Calculated properties

Q: What does an independent-particle absorption spectrum (r2SCAN+rVV10, shifted to HSE06's gap) give for Au3Sc2InO6 (space group P63/mcm)?
A: The birefringence at 589 nm is 0.342, the refractive index at 589 nm is 2.58 and the computed height of the onset of absorption above the band gap is 0.60 eV.

Task: estimate the an independent-particle absorption spectrum (r2SCAN+rVV10, shifted to HSE06's gap) result for Cd2SbBF4 (space group P212121).
Answer: birefringence at 589 nm 0.298, refractive index at 589 nm 2.31 and computed height of the onset of absorption above the band gap 0.15 eV

Q: What does an independent-particle absorption spectrum (r2SCAN+rVV10, shifted to HSE06's gap) give for KAuCl3 (space group C2/m) (remark: on HSE06's gap)?
A: The birefringence at 589 nm is 1.766 and the refractive index at 589 nm is 2.69.

Task: estimate the an independent-particle absorption spectrum (r2SCAN+rVV10, shifted to HSE06's gap) result for AgGaTeSe (space group I212121).
Answer: birefringence at 589 nm 0.087, refractive index at 589 nm 3.25 and computed height of the onset of absorption above the band gap 0.09 eV

Task: estimate the r2SCAN+rVV10 result for KScSe2 (space group R-3m) (gap: own, wavelength: 589, thickness: 500).
Answer: birefringence at 589 nm 0.473

Q: What does an independent-particle absorption spectrum (r2SCAN, shifted to HSE06's gap) give for Zn2Mo3O8 (space group P213)?
A: The birefringence at 589 nm is 0.000, the refractive index at 589 nm is 3.11 and the computed height of the onset of absorption above the band gap is 0.06 eV.

Q: What does an independent-particle absorption spectrum (r2SCAN, shifted to HSE06's gap) give for SrHgTi2O6 (space group P42/nmc)?
A: The birefringence at 589 nm is 0.053, the refractive index at 589 nm is 2.55 and the computed height of the onset of absorption above the band gap is 0.15 eV.

Q: What does an independent-particle absorption spectrum (r2SCAN+rVV10, shifted to HSE06's gap) give for SiICl (space group C2/m)?
A: The birefringence at 589 nm is 0.787, the refractive index at 589 nm is 2.36 and the computed height of the onset of absorption above the band gap is 0.11 eV.

Experiment gives CaZnF4 (I41/a) a refractive index of 1.455 (at 589 nm, least principal value).
Q: What does an independent-particle absorption spectrum (r2SCAN, shifted to HSE06's gap) give for CaZnF4 (space group I41/a)?
A: The birefringence at 589 nm is 0.007, the refractive index at 589 nm is 1.48 and the computed height of the onset of absorption above the band gap is 0.07 eV.

Q: What does an independent-particle absorption spectrum (r2SCAN, shifted to HSE06's gap) give for LuSBr (space group Pmmn)?
A: The birefringence at 589 nm is 0.143, the refractive index at 589 nm is 2.15 and the computed height of the onset of absorption above the band gap is 0.61 eV.

In the lab, Nb2O5 (B, C2/c) shows a refractive index of 2.64 (at 632.8 nm).
Task: estimate the an independent-particle absorption spectrum (r2SCAN, shifted to HSE06's gap) result for R-Nb2O5 (space group C2/m).
Answer: birefringence at 589 nm 0.202, refractive index at 589 nm 2.18 and computed height of the onset of absorption above the band gap 0.89 eV

Q: What does an independent-particle absorption spectrum (r2SCAN+rVV10, shifted to HSE06's gap) give for InSnCl3 (space group Cmc21)?
A: The birefringence at 589 nm is 0.023, the refractive index at 589 nm is 2.41 and the computed height of the onset of absorption above the band gap is 0.09 eV.